DFT results

Within DFT (PBEsol), the Ag$_2$Se$_2$SnTe(010) surface in No. 36 (film thickness 11.3 Å) is found to have an E$_{vac}$ − E$_{CBM}$ of 4.70 eV.

Within BEEF-vdW, Ge incorporated on the Al sublattice (5-fold site) in Ag$_3$Al$_8$Y$_3$ in No. 12 (substitution level 1/16) (remark: doubtful: it includes the strain energy of another functional's geometry) is found to have an energy of substitution of 0.24 eV.

Within OFR2, Ag$_4$Al$_3$Ca$_2$Mg in No. 115 is found to have a N(E) within ~0.4 eV of E$_F$ of 0.507 states/eV per atom.

CsLaTe$_2$ in No. 160 was studied in DFT (PBEsol) (remark: without LO-TO splitting), where its highest phonon wavenumber at q = 0 (without LO–TO splitting) equals 141 cm^-1.

Within DFT (PBEsol), Ni$_5$Pd in No. 187 is found to have a N(E) within ~0.2 eV of E$_F$ of 2.004 states/eV per atom, a spin polarisation of the electronic states near the Fermi level of -81.56 %, a shear modulus (VRH average) of 77.23 GPa, an E$_{VRH}$ of 207.3 GPa, an elastic tensor component C$_{11}$ of 342.5 GPa and an elastic tensor component C$_{12}$ of 166.6 GPa.

A two-dimensional crystal of AsMnSe$_4$ was studied in DFT (r2SCAN), where its N(E) within ~0.4 eV of E$_F$ equals 0.281 states/eV per atom, its spin polarisation of the electronic states near the Fermi level equals 5.17 % and its maximum site-projected spin moment equals 3.122 μB.

The (010) surface of Ga3NAsSb in Imm2 (3.9 Å film) was studied in MS-PBEl (remark: doubtful: it includes the strain energy of another functional's geometry), where its surface energy equals 0.26 J m⁻².

ordered Cs$_{0.5}$K$_{0.375}$Rb$_{0.125}$CdSb$_{0.5}$As$_{0.5}$ in No. 1 was studied in DFT (r2SCAN), where its energy relative to the composition-weighted average of CsRbCd$_2$SbAs and CsKCd$_2$SbAs in their P1 forms equals -0.159 meV atom⁻¹.

Hf$_3$Ir$_{12}$Sc in No. 123 was studied in HISS, where its N(E) within ~0.4 eV of E$_F$ equals 0.520 states/eV per atom.

The (110) surface of Ba2Ca3Ag2 in C2/m (12.6 Å film) was studied in DFT (PBEsol), where its calculated VBM–CBM gap equals 0.00 eV.

Within r2SCANh, Cd substituting for Zn in ZnInAsSe in R3m (1 in 7) is found to have a calculated widest band gap in the vicinity of the Fermi level of 1.073 eV and a calculated highest occupied to lowest unoccupied eigenvalue gap of 1.073 eV.

Within HSEsol, a neutral interstitial N atom in CMg$_2$Sc$_6$ in No. 225 (36-atom host supercell) (remark: doubtful: the average over energy may be far from the value at the Fermi level itself, and can even change the other way) is found to have a N(E) within ~0.4 eV of E$_F$ of 0.646 states/eV per atom.

Within SevenNet-l3i5 (machine-learned potential), Al$_2$As$_3$Ga$_4$N$_3$ in No. 146 is found to have an elastic-constant Debye temperature T$_D$ of 240.8 K.

the C$_4$HfNbTa$_2$(11-20) surface in No. 160 (film thickness 4.8 Å) was studied in DFT (r2SCAN), where its E$_{vac}$ − E$_F$ equals 3.88 eV.

Within TM, Hf3TiIr2Al16 in I4mm is found to have a calculated VBM–CBM gap of 0.00 eV.

the Sb$_4$Sc$_5$Se(100) surface in No. 71 (film thickness 8.1 Å) was studied in hybrid DFT (HSE06), where its N(E) within ~0.2 eV of E$_F$ equals 0.356 states/eV per atom.